DFT results

## amorphous indium gallium zinc oxide with an atomic ratio of In:Ga:Zn = 3:1:1, O atom (bonded to 2 In, 1 Ga and 1 Zn; 2.62 Å from the defect) at interstitial H (charge -1; as H on metal; nearest metals Ga at 1.8 Å, In at 1.9 Å, Zn at 3.0 Å, In at 3.4 Å and In at 3.4 Å)
DFT (r2SCAN) results
remark: such values missed their lab check; a learned potential made the glass; usually not the lowest form at this charge
¹⁷O C_Q: 2.11 MHz
EFG asymmetry parameter η: 0.59

## free-standing rutile (P42/mnm) TiO2(110) slab with 6 cation layers, (2×1) surface supercell, unpassivated, 1 Mg_Ti + 1 V_O per 38 Å², dopants in the top cation layer
one-shot HSE06 on r²SCAN+rVV10 orbitals and geometries results
remark: not checked against measurements; one-shot gaps come out too wide in this compound; the k-mesh can miss a band edge
EEA at the dopant-side face: 3.83 eV
electron affinity (EA) at the face farther from the dopants: 4.41 eV
calculated electronic band gap (counting any surface states): 3.8 eV

## a-WO3, reaction W-O + HBr → W-Br + H-O of one molecule with one W-O bond, typical W–O bond (1.69 Å) whose attacked W has 5 O neighbours and whose leaving O has 1 W neighbours
rev-vdW-DF2 on r²SCAN+rVV10 geometries results
remark: barely checked against measurements; a learned potential made the glass; its cells are open ones, with large voids; probably about 0.2 eV too low, to judge by coupled cluster on molecules; the search is unsure in glasses with a metal; the attacked bond doesn't fully break
barrier height ΔE‡ relative to the infinitely separated molecule and glass: 0.62 eV
E_act with respect to the molecule's most favorable state next to the bond: 1.04 eV

## (0001)-oriented α-Al2O3 with a hydroxylated surface (15.3 bridging OH sites/nm²), band of the O-H stretch of hydrogen-bonded OH bonded to two Al and Ru (the lower in wavenumber of 2 such; one mode per cell) at the reacting site after the step O-H* + Ru(EtCp)2 → O-Ru(EtCp)* + EtCpH, A_cell = 1.4 nm²
DFT (PBEsol) results
remark: such values missed their lab check in r2SCAN+rVV10; the product may have lower forms
harmonic normal-mode frequency: 3316 1/cm